Simulation summary

## TlCuSe in P4/nmm
r²SCAN+rVV10 results
heat of formation: -0.29 eV/atom
measured: formation enthalpy = -80.5 kJ/mol, or -0.278 eV/atom (298 K, EMF)

## trigonal IrAgCu₂Al₄ in No. 156
GGA-PBEsol results
heat of formation: -0.36 eV/atom